DFT results

[DFT-r2SCAN] KBe2H5 (space group P321): density = 1.14 g/cm³, energy above competing phases = -3 meV/atom, cohesive energy = 2.75 eV/atom
[DFT-r2SCAN] SnPbF6 (space group R-3): density = 6.78 g/cm³, cohesive energy = 4.10 eV/atom
[r2SCAN+rVV10] BeK4N2 (space group R-3m): density = 2.21 g/cm³, cohesive energy = 2.59 eV/atom
[DFT-HSE06] KAsO2 (space group Pbcm): calculated band gap = 5.02 eV